First-principles data

formula & space group & functional & calculated smallest direct gap [eV] \\
\hline
Zn₃Cd₂Mg₃O₈ & No. 156 & HSE06@PBE & 2.183 \\